formula	symmetry	system	theory	remark	result	observed
the gas-phase reaction Cr(CO)5 → Cr(CO)4 + CO	-	-	a collision-limit estimate on PBE0-D3(BJ)	not checked against measurements	log₁₀ of the upper-bound high-pressure-limit rate coefficient in s⁻¹ at 200 °C -0.9; log₁₀ of the upper-bound high-pressure-limit rate coefficient in s⁻¹ at 300 °C 2.5; log₁₀ of the upper-bound high-pressure-limit rate coefficient in s⁻¹ at 400 °C 4.8	-
CH₂C(ads) → CH₂(ads) + C(ads) on Al-terminated Al₃Ta(110)	-	-	rev-vdW-DF2	-	breaking C–C bond length in the transition state 2.50 angstrom; ν_imag of the transition state (magnitude, slab frozen) 18 1/cm; zero-point energy contribution to the forward activation barrier -0.11 eV	-
TiO₂ (anatase, 8 f.u.) with Ba on 1 of the Ti sites and 2 H in interstitial positions	-	lowest arrangement found, stress-free, space group Cm, the ideal anatase cell's axes a ≤ b	PBEsol on r2SCAN+rVV10 geometries	not checked against measurements	mean Born dynamical charge of oxygen in the a direction -2.88 e; site-averaged b-axis Born effective charge of oxygen -2.89 e; mean Born effective charge Z*_cc of O -2.70 e; mean Born dynamical charge of hydrogen in the a direction 0.47 e; site-averaged b-axis Born effective charge of hydrogen 0.52 e; mean Born effective charge Z*_cc of H 0.37 e	-
AuHf	#129	-	RPBE	-	cell parameter a 3.538 angstrom; lattice parameter c 6.432 angstrom	a = 3.46 Å (TiCu type (B11))
interstitial Cl in amorphous In-Ga-Zn oxide (In:Ga:Zn = 2:1:2)	-	at a site where it rests at charge -1 as a chloride ion, with Cl bonded to Zn at 2.42 Å, In at 2.62 Å, In at 2.72 Å, Zn at 2.84 Å, Fermi level at the conduction band minimum, against ½Cl2	r²SCAN	a learned potential made the glass; not checked against measurements; one site in one model	charged-state formation energy (q = -1) -1.00 eV	-
amorphous SiO2 with 4.1 OH per nm²	-	reaction Ru(acac)2(CO)2 → Ru(acac)2(CO)* + CO (Ru(acac)2(CO)2 = bis(acetylacetonato)dicarbonylruthenium) at a full inhibitor layer of (dimethylamino)trimethylsilane (bound by SiMe3(NMe2) + H* → SiC3H9* + C2H7N; 2.8 per nm²), 1.45 nm² cell	HSE06-D3(BJ)//r2SCAN+rVV10	not checked against measurements; one patch of a glass that a learned potential made; the slab has a lower form	E(adsorbed products) − E(separated reactants) 2.01 eV	-
diamond cubic Si	-	Mg_Si, charge +1, spin 3/2, about Td symmetry, nucleus: Si with 4 Si at 2.33 to 2.36 Å, 3.9 Å from the atom with the most spin, mean of 12 alike	r2SCAN on HSE06 geometries	a mean over unlike nuclei or directions	atomic spin population (Voronoi partitioning) 0.029 electrons	-
cleavage of hydrogen from surface-bound CH₃N, with CH₂N and H both staying adsorbed, on C54-TiSi₂(111) terminated by silicon	-	-	r2SCAN+rVV10//rev-vdW-DF2	the same calculation in rev-vdW-DF2 missed its lab check	E_a from the adsorbed reactant 1.17 eV	-
reaction ScBr₃(g) + SiH₃N(CH₃)₂(g) → Sc(N(CH₃)₂)Br₂(g) + SiH₃Br(g) (ligand exchange)	-	-	ωB97X-D3(BJ)	-	Sc–N internuclear separation for the new bond in the first-listed product 1.93 angstrom; Mayer bond order between the newly bonded Sc and N atoms in the first product 1.09; Hirshfeld charge of Sc in the first product 0.62 e; Si-Br distance (new bond, second product) 2.21 angstrom; second-product Mayer bond order for the newly created Si–Br bond 1.13; q_Hirshfeld(Si) in product 2 0.31 e	-
(2×1) phase of H-capped Si(001)	-	reaction GeCl2(g) + H* → GeHCl2* (insertion in a surface bond) at a surface Ge atom next to Si, 2.36 nm² cell	transition-state theory on HSE06-D3(BJ)//r2SCAN+rVV10	not checked against measurements	log10 k for the surface reaction of the adsorbed reactant (k in s⁻¹, 800 °C) 6.7; log10 k for the surface reaction of the adsorbed reactant (k in s⁻¹, 1000 °C) 7.6	-
perovskite AgNbO3	-	stress-free, space group P21/c	PBEsol	not checked against measurements	ω_min of the optical phonons at Γ (20-atom cell, nonanalytic term excluded) 53 1/cm; Gamma-point frequency of the top optical branch (20-atom cell, nonanalytic term omitted) 864 1/cm	-
F-substituted AlN(0001) (1.0 NH₂ replaced per nm², top Al initially 75% NH₂-capped and 25% NH₃-capped)	-	1.00 nm² cell	r2SCAN+rVV10	from a provisional projection; the polar slab has an unscreened field	baseline mean ICOHP per surviving Al–N back bond, prior to modification, surface Al that goes on to bond 1 added F -5.55 eV; ICOHP_avg,after of retained Al–N back bonds for surface Al coordinated by 1 added F -5.77 eV	-
amorphous form of InGaZnO₄	-	O atom (bonded to 1 In, 2 Ga and 1 Zn; to 1 In and 2 Ga without the defect; 3.48 Å from the defect) at an O vacancy holding two H (charge +2; as one H on metal and a hydroxyl; the missing O was bonded to 1 In and 2 Ga; nearest metals Ga at 1.9 Å, Ga at 2.1 Å, In at 2.3 Å, Zn at 2.9 Å and Zn at 3.1 Å)	HSE06 on r2SCAN geometries	such values missed their lab check; a learned potential made the glass; includes a lasting rearrangement of the glass	¹⁷O NMR quadrupolar coupling parameter C_Q 4.34 MHz	-
amorphous Al2O3 with 7.2 OH per nm²	-	bis(cyclopentadienyl)ruthenium adsorbed, 1.11 nm² cell, gas at 10 Pa	transition-state theory on optB88-vdW//r2SCAN+rVV10	not checked against measurements; one patch of a glass that a learned potential made; the slab has a lower form	log10 of the equilibrium fractional coverage by the intact molecule at 250 °C, ignoring reactions -3.5	-
the gas-phase dissociative electron attachment e⁻ + Mo(O)HCl → MoHCl⁻ + O	-	-	PBE0-D3(BJ)//ωB97X-D3(BJ)	not checked against measurements	0 K thermochemical threshold energy 4.63 eV	-
gas-phase dissociative electron attachment e⁻ + In(allyl)Me → InMe⁻ + allyl	-	-	PBE0-D3(BJ)//ωB97X-D3(BJ)	not checked against measurements	0 K thermochemical threshold energy 0.32 eV	-
polar Pca2₁ phase of HfO₂ with 6.25 cat.% Y and F on 3.12% of anion sites	-	stress-free, one quasi-random Hf30Y2O62F2 cell	r2SCAN+rVV10	-	average Born effective charge of Y 3.96 e; average Born effective charge of Hf 5.17 e; average Born effective charge of O -2.58 e; average Born effective charge of F -1.55 e	-
aqueous oxidation of the Si-Si bond of SiH(OH)-Si on an edge of a ten-atom cage cut from silicon and capped with H, as on a (100) face (a cluster model of silicon) by peracetic acid	-	3 further explicit waters, etchant at 1 mol/L, multistep oxidation	ωB97M-V/C-PCM//B3LYP-D4	this method missed its lab check	ΔG of the reactant complex vs. separated reactants (25 °C) 25.9 kJ/mol; Gibbs free energy of the first transition state (Si-O bond formation and 3 H transfers) relative to the separated reactants at 25 °C 89.1 kJ/mol; ΔG(separated reactants → intermediate adduct) at 25 °C 38.1 kJ/mol; Gibbs energy of the second transition state relative to the separated reactants (2 Si-O bonds form, Si-Si breaks and O-O breaks, 25 °C) 83.1 kJ/mol; product-complex free energy at 25 °C, referenced to the free reactants -482.7 kJ/mol	-
RuCp2 adsorbed on a free monolayer of MoS2	-	coverage 0.72 per nm², intact	r2SCAN+rVV10	-	slab deformation energy 0.00 eV; adsorbate strain energy (distortion/interaction analysis) 0.00 eV; interaction term of the adsorption energy, with adsorbate and surface in their deformed geometries -0.47 eV; non-local dispersion part of the adsorption energy -0.36 eV	-
dissociation of adsorbed SiHN(CH₃)₂ to adsorbed N(CH₃)₂ and SiH on HfSi(210)	-	-	non-spin-polarized r2SCAN+rVV10//rev-vdW-DF2	the same calculation in rev-vdW-DF2 missed its lab check; these minima needn't be the lowest	forward E_b with the local minimum just ahead of the TS on the path as initial state 0.539 eV; E_a,rev from the local minimum directly following the TS 0.163 eV	-
C15 Pd₂Sr	-	r2SCAN structure	LAK + Boltzmann transport with a constant relaxation time	the same calculation in r2SCAN missed its lab check on Hall coefficients for a constant mean free path; the mean Hall coefficient's sign depends on the scattering that is assumed	low-field ordinary Hall constant at 295 K (positive if hole-like) 1.23 ×10⁻¹⁰ m³/C	-
amorphous Si₃N₄ with surface densities of 4.3 NH₂ and 4.3 NH per nm²	-	reaction N-H* + Ru(tmm)(CO)3 → N-Ru(CO)3(tmm·H)* (Ru(tmm)(CO)3 = tricarbonyl(trimethylenemethane)ruthenium) at a full inhibitor layer of benzotriazole (bound by benzotriazole + NH2* → C6H4N3* + NH3; 3.4 per nm²), 1.16 nm² cell	rev-vdW-DF2//r2SCAN+rVV10	not checked against measurements; its edge-sharing tetrahedra may be unusually reactive; one patch of a glass that a learned potential made; the slab has a lower form	E(adsorbed products) − E(separated reactants) 1.94 eV	-
clean Ru(0001) surface	-	N atom (in NH; bonded to H, and to 3 Ru of the surface) of the adsorbed product of the step NH2* → NH* + H* (earlier: NH2 is adsorbed alone), coverage 0.99 per nm²	r2SCAN on r2SCAN+rVV10 geometries	the product may have lower forms	ground-state q_Bader(N) -1.09 e; N Bader charge (core-hole state, incl. hole charge) -1.14 e; Bader electrons gained by the adsorbate upon core-hole creation (overestimates the charge transfer) 0.86	-
H interstitial near the interface of SiO₂ and Si₀.₇₅Ge₀.₂₅(110) strained to Si	-	0.1 Å into the Si0.75Ge0.25 from interface 2, bonded to 1 O at charge +1, bonded to 1 Si at charge -1	HSE06	one site in one model; its depth differs with its charge; this method missed its lab check	E(+1/-1) − E_V, with E_V of Si₀.₇₅Ge₀.₂₅ 0.56 eV; trap level (+1/-1) below E_C of Si₀.₇₅Ge₀.₂₅ 0.33 eV; +1/-1 trap level above the valence band edge of amorphous SiO₂ 4.43 eV; E_CBM(a-SiO₂) − ε(+1/-1) 3.04 eV	-